First-principles data

Crystal, Space group, Theory, E_f [eV/atom]
BaCa4Mg, P4/mmm, GAM, 0.0